DFT results

[PBEsol+U] Ti2CaSr2O7 (I4mm, #107), +1.5% uniaxial strain along [001]: theoretical bandgap = 2.21 eV